[r2SCAN] As replacing Si at the NiSi2(111)/TiN(111) coincidence interface (Si-terminated NiSi2, N-terminated TiN), solute replacing Si, d = 3.2 Å from the interface plane, solute density 1/0.88 nm⁻², coincidence cell 7:12, twist 10.9°, ε(TiN) = -2.8%, -2.8% (remark: not checked against measurements; an idealized interface, with no sites tried inside the TiN): segregation energy from a substitutional site in bulk NiSi2 (negative if bound) = -0.47 eV
[r2SCAN] P on a Si site at the Si-terminated NiSi2(111)/O-terminated α-quartz SiO2(0001) coincidence interface, solute replacing Si, d = 0.7 Å from the interface plane, solute density 1/0.88 nm⁻², coincidence cell 7:4, twist 19.1°, ε(SiO2) = 2.4%, 2.4% (remark: not checked against measurements; an idealized interface, with no sites tried inside the SiO2; the partner has distorted): segregation energy from a substitutional site in bulk NiSi2 (negative if bound) = -1.07 eV